Simulation summary

| crystal | symmetry | theory | ΔE_f [eV atom⁻¹] |
|---|---|---|---|
| P₁₀Si₇Sr | P1 | r²SCAN | -0.34 |